gaseous Si(OMe)3(StBu), name: (tert-butanethiolato)trimethoxysilane by ωB97M-V//ωB97X-D3(BJ) => C 2p share of the extra electron's orbital in the fragmented anion 71 %, H 1s share of the extra electron's orbital in the fragmented anion 23 %, S 3p share of the extra electron's orbital in the fragmented anion 4 %, root-mean-square radius of the extra electron's orbital in the fragmented anion 1.8 Å